Simulation summary

compound & symmetry & system & method & result \\
\hline
ordered Ge0.25Si0.75 & P-4m2 & Zr-on-Ge substitution (ZrGe), an ordered alloy & DD-RSH-CAM & shortest Zr–Si bond length, q = 0 2.53 Å; Zr displacement from the ideal lattice site, charge state 0 0.93 Å \\
3C-SiC & F-43m & Zr on C's site & DD-RSH-CAM & shortest Zr–Si bond length, q = +4 2.37 Å; Zr displacement from the ideal lattice site, charge state +4 1.08 Å; shortest Zr–Si bond length, q = +3 2.38 Å; Zr displacement from the ideal lattice site, charge state +3 1.00 Å; shortest Zr–C bond length, q = +2 2.18 Å; Zr displacement from the ideal lattice site, charge state +2 1.28 Å \\